| Formula | Space group | Method | Result |
|---|---|---|---|
| dhcp lanthanum metal | P6_3/mmc, #194 | HSE06+D3 | local spin moment on La 0.00 Bohr magnetons |
| La5Ge3 | P63/mcm | revPBE | local spin moment on La 0.00 Bohr magnetons |
| C15 LaRu2 | - | optB88-vdW | local spin moment on La 0.00 Bohr magnetons; local spin moment on Ru 0.00 Bohr magnetons |